DFT results

A surface Zr atom (bonded to 3 F and 4 O; 2.7 Å below the surface's top heavy atom; one of 3 alike) of fluorinated monoclinic ZrO2(-111), with 18.0 F per nm² was studied in HSE06 ΔSCF on r2SCAN+rVV10 geometries (remark: its lab check passed, but had no case like this; the surface is metastable, as it has a lower form; its calibration, in a metal, may not carry over; less sure for a transition metal in a compound), where its core-level Zr 3d5/2 binding energy (from the vacuum level, calibrated to one measured line) equals 189.92 eV.